| crystal | symmetry | functional | remark | net magnetization [μB per atom] |
|---|---|---|---|---|
| Y2MgRu2 | Immm | r2SCAN | the magnetic order is undecided | 0.00 |
| RbHSO3 | R3m | r2SCAN | - | 0.00 |
| CsAlSiS4 | C2 | r²SCAN+rVV10 | - | 0.00 |
| Dy2CCl2 | P-3m1 | r²SCAN+rVV10 | 4f moments left out | 0.00 |
| NaLiHgS2 | P3m1 | r2SCAN | - | 0.00 |
| GeBrF | Pnma | r2SCAN | - | 0.00 |
| MgPdAs | F-43m | r2SCAN | - | 0.00 |
| Ti2SiC MAX phase | - | PBEsol | - | 0.00 |
| PbSnF2 | P63/mmc | r²SCAN+rVV10 | - | 0.00 |
| LiH2SeI | Pmma | r²SCAN+rVV10 | - | 0.00 |
| Ag3SI | R3 | r2SCAN | - | 0.00 |
| NaSrPtH6 | F-43m | PBEsol | - | 0.00 |
| LiZr5Te4 | I-4 | r²SCAN+rVV10 | - | 0.00 |
| Tl3SCl | C2/m | vdW-DF3-opt2 | - | 0.00 |
| ZnAl | P4/nmm | r2SCAN | - | 0.00 |
| LiGaAl | I41/amd | r2SCAN | - | 0.00 |
| Ba2MgF6 | I4/mmm | r²SCAN+rVV10 | - | 0.00 |
| chalcopyrite GaAlAs2 | I-42d | optB86b-vdW | - | 0.00 |
| Li2TiTeO6 | R3 | r²SCAN+rVV10 | - | 0.00 |
| CuZnAs | F-43m | r²SCAN+rVV10 | - | 0.00 |
| silver thioaluminate (AgAlS2) | Ibam | r²SCAN+D4 | - | 0.00 |
| LiZnSiPN4 | Pc | r²SCAN+rVV10 | - | 0.00 |
| BaGa2AsH2 | Cm | r2SCAN | - | 0.00 |
| SrMgSbAs | Imm2 | r²SCAN+rVV10 | - | 0.00 |